Formula	Symmetry	System	Theory	Remark	Result	experiment
SrAl4	I4/mmm	-0.8% biaxial strain in the (100) plane	DFT-r2SCAN	-	lowest optical-branch frequency at the BZ center (negative for an imaginary mode) 59.32 cm-1	-
ordered CoGe0.5Si0.5	P21, no. 4	+2.4% uniaxial strain along [001], other dimensions held	DFT-PBEsol	-	mean nearest-neighbor separation 2.326 Å; min. Si–1NN distance 2.307 Å; maximum first-shell bond length around silicon 2.843 Å	-
Ba2SrSn3O9	P4/mmm	-1.5% biaxial strain in the (001) plane	DFT-PBEsol	-	strain component in the direction normal to (001) 0.904 %	-
ordered Cd0.5Zn0.5Te	P3m1, no. 156	-	PBE0	-	computed bandgap 2.12 eV	-
HfPtS2Se2	-	two-dimensional (2D) nanosheet, +0.8% biaxial strain in its plane	PBE0@PBE	doubtful	electron affinity 4.71 eV	-
Ca2CuVF10	P-1, no. 2	-	DFT-r2SCAN	-	magnetic moment 0.00 μB/atom	-
GaAl2N3	P3m1, no. 156	P3m1 order with 33% unlike pairs	PW91	-	heat of formation -1.28 eV per atom	-
BaAl4	I4/mmm, no. 139	-	DFT-PBEsol	-	heat of formation -0.25 eV per atom	formation enthalpy -28 kcal/mol (298 K)
CaZn2PBi	Pmmm, no. 47	-	DFT-PBEsol	-	DOS near EF (about ±0.2 eV) 0.201 states/eV per atom	-
Hf4AuCu	C2/m, no. 12	-3% biaxial strain in the (001) plane	PBEsol+SOC	-	computed bandgap 0.00 eV	-
KSrHfBiO6	P42/mmc	-	DFT-PBEsol	-	heat of formation -2.33 eV per atom	-
In3AlNSb3	Pmm2, no. 25	-0.5% biaxial strain in the (001) plane	PBE+D3(BJ)	-	computed bandgap 0.00 eV	-